{"formula": "amorphous In-Ga-Zn oxide (In:Ga:Zn = 2:1:3)", "case": "Zn atom (bonded to 5 O; to 4 O without the defect; 2.19 Å from the defect) at an O vacancy (charge +2; the missing O was bonded to 2 Ga and 1 Zn; nearest metals Ga at 1.4 Å, Zn at 2.2 Å, Ga at 2.5 Å, Zn at 2.7 Å and Zn at 2.8 Å)", "xc": "DFT-r2SCAN", "remark": "not checked against measurements; a learned potential made the glass; includes a lasting rearrangement of the glass; without the cell's charged background, about 0.2 eV higher per unit of positive charge; with the core hole its sign may differ", "Zn 1s binding energy shift in the initial-state approximation, relative to the Zn mean in the pristine film [eV]": -0.06, "Zn 1s binding energy shift in the initial-state approximation, relative to the same atom without the defect [eV]": 0.48}
{"formula": "reaction CH3CH(CH3)OH* → CH3CH(CH2)OH* + H* on Ru(0001) precovered with 1.3 hfac per nm²", "case": "1.59 nm² cell, hfac: hexafluoroacetylacetonate", "xc": "rev-vdW-DF2", "remark": "this method missed its lab check on clean surfaces' barriers", "Ea from the adsorbed reactant [eV]": 0.58}
{"formula": "a single Sb adatom on θ-TaN(0001), with a full layer of NH in the places of the next N", "xc": "rev-vdW-DF2", "remark": "an idealized termination", "shortest adatom–N bond length at the global-minimum site [Å]": 2.15, "height above the topmost atom of the clean surface at the most stable adsorption site [Å]": 0.77, "QTAIM (Bader) charge at the minimum-energy site [e]": 0.72, "absolute value of the Hirshfeld-projected spin moment on the adatom, most stable site [Bohr magnetons]": 0.00}
{"formula": "α-quartz SiO2", "sg": "P3221, #154", "case": "Cd_Si, charge +2, spin 2, about C2 symmetry, nucleus: O with 2 Si at 1.59 to 1.63 Å, 2.49 Å from the atom with the most spin, mean of 2 alike", "xc": "DFT-HSE06", "remark": "a lower, rearranged state exists; the ground state is unsure", "isotropic part of the ¹⁷O hyperfine tensor [MHz]": -2.11, "electron–nuclear dipolar coupling constant T for ¹⁷O (A∥ = A_iso + 2T) [MHz]": -3.10, "oxygen-17 quadrupole coupling constant (QCC) [MHz]": -4.49, "electric field gradient asymmetry parameter": 0.19, "Voronoi spin population of the atom [electrons]": 0.065, "l = 0 projected spin population in the atom's PAW sphere [electrons]": 0.002}
{"formula": "gaseous TeMe(NCO)", "case": "name: (isocyanato)(methyl)tellurium", "xc": "binary-encounter-Bethe (BEB) theory on Hartree-Fock orbitals with an ωB97M-V threshold", "remark": "this method missed its lab check", "maximum of the total ionization cross section σ_ion(E) for electron collisions [Å²]": 11.6}
{"formula": "amorphous InGaZnO4 (cooled at 3 K/ps)", "case": "O atom (bonded to 1 In, 1 Ga and 1 Zn; 3.05 Å from the defect) at an O vacancy with one H 2.4 Å away (charge -1; as H on metal; the missing O was bonded to 2 Ga and 1 Zn; the metals nearest to the vacant site are Zn at 1.4 Å, Ga at 1.4 Å, Ga at 2.0 Å, Zn at 3.4 Å and Zn at 3.7 Å)", "xc": "DFT-r2SCAN", "remark": "such values missed their lab check; a learned potential made the glass; it may ionize in a larger cell; metals trap two of the electrons, and in HSE06 such forms are almost never as stable as charge +1", "¹⁷O quadrupole coupling C_Q (eQV_zz/h) [MHz]": 3.38, "quadrupolar asymmetry parameter ηQ": 0.62}
{"formula": "amorphous indium gallium oxide with an atomic In:Ga ratio of 2:1", "case": "O atom (bonded to 2 In and 2 Ga; 2.51 Å from the defect) at interstitial H (charge -1; as H on metal; nearest metals In at 1.9 Å, In at 2.0 Å, In at 2.3 Å, Ga at 3.2 Å and In at 3.3 Å)", "xc": "LAK on r2SCAN geometries", "remark": "such values missed their lab check; a learned potential made the glass; usually not the lowest form at this charge", "¹⁷O quadrupole coupling C_Q (eQV_zz/h) [MHz]": -1.75}
{"formula": "one Sc atom on a free-standing 1H-MoSe2 sheet with a MoSe3 vacancy complex cut from the top side, three Se neighbours of the missing Mo being absent", "case": "adatom site after deposition from below", "xc": "r2SCAN+rVV10", "remark": "this method missed its lab check", "out-of-plane position relative to the sheet centre plane [Å]": -1.24}
{"formula": "(2×1) Ge(100) with one chlorine atom chemisorbed on each atom of the surface dimers", "case": "etch step (*Ge)2(*GeCl)GeCl + H2O(g) → (*Ge)2(*GeCl)Ge(OH) + HCl(g) (H2O replacing Cl), 1.28 nm² supercell", "xc": "rev-vdW-DF2//r2SCAN+rVV10", "remark": "r2SCAN+rVV10 missed its lab check on barriers", "energy barrier for the back reaction from the adsorbed product complex [eV]": 0.00}
{"formula": "amorphous Ga2O3", "case": "O atom (of a hydroxyl; neighbours Ga at 1.96 Å (which has 5 O), Ga at 1.99 Å (5 O); H at 0.988 Å; 0.99 Å from the defect) at interstitial H (charge -1; as a hydroxyl; nearest metals Ga at 2.4 Å, Ga at 2.6 Å, Ga at 2.6 Å, Ga at 2.7 Å and Ga at 2.8 Å)", "xc": "HSE06 on r2SCAN geometries", "remark": "such values missed their lab check; a learned potential made the glass; metals trap two of the electrons; includes a lasting rearrangement of the glass", "¹⁷O quadrupole coupling C_Q (eQV_zz/h) [MHz]": -4.87, "quadrupolar asymmetry parameter ηQ": 0.82}
{"formula": "reaction Ir(MeCp)* → Ir(cyclo[C(CH2)CHCHCHCH])* + H* on Ir(100)", "xc": "harmonic transition-state theory on rev-vdW-DF2", "remark": "this method missed its lab check on barriers; the barrier may be too low, as DFT didn't follow the whole path", "base-10 logarithm of the forward reaction rate constant in s⁻¹ at 200 °C": 6.7, "base-10 logarithm of the forward reaction rate constant in s⁻¹ at 300 °C": 7.5, "base-10 logarithm of the forward reaction rate constant in s⁻¹ at 400 °C": 8.0}
{"formula": "Hf0.5Zr0.5O2 in the polar orthorhombic Pca2_1 phase", "case": "coherent with the (101) plane of the polar phase at +1% biaxial strain, in its own most stable orientation, one SQS supercell (Hf16Zr16O64)", "xc": "DFT-r2SCAN", "remark": "not checked against measurements", "calculated band gap [eV]": 4.55}
{"formula": "α-Al2O3", "case": "nearest-neighbor C_O–Mg_Al pair, charge 0, spin 1/2, about C1 symmetry, nucleus: O with 4 Al at 1.83 to 1.98 Å, 2.5 Å from the atom with the most spin", "xc": "DFT-HSE06", "isotropic part of the ¹⁷O hyperfine tensor [MHz]": -23.6, "electron–nuclear dipolar coupling constant T for ¹⁷O (A∥ = A_iso + 2T) [MHz]": -9.74, "oxygen-17 quadrupole coupling constant (QCC) [MHz]": 2.61, "electric field gradient asymmetry parameter": 0.30, "Voronoi spin population of the atom [electrons]": 0.056, "l = 0 projected spin population in the atom's PAW sphere [electrons]": 0.003}
{"formula": "Mo72Si18O10 (amorphous)", "case": "melt-quench model", "xc": "DFT-PBEsol", "remark": "a learned potential made the glass", "density of states at the Fermi level [states/(eV atom)]": 0.66}
{"formula": "gas-phase reaction MoOCl4 + Si(OCH3)(OSiH3)3 → Mo(OSi(OSiH3)3)(CH3O)Cl4", "case": "second reactant: a molecular model of a methoxy group; surface modeled: silica", "xc": "ωB97M-V//ωB97X-D3(BJ) (ωB97X-V for some structures)", "remark": "not checked against measurements", "activation enthalpy at 298 K relative to the separated reactants on the singlet surface [kJ/mol]": 64.7}
{"formula": "β-Si3N4", "sg": "P63/m, #176", "case": "nearest-neighbor B_Si–Si_N pair, charge +1, spin 1/2, on the N site with 3 Si at a mean 1.73 Å, about C1 symmetry, nucleus: Si with 3 N at 1.70 to 1.73 Å and 1 Si at 2.21 Å, 2.21 Å from the atom with the most spin", "xc": "r2SCAN on HSE06 geometries", "Voronoi spin population of the atom [electrons]": 0.024}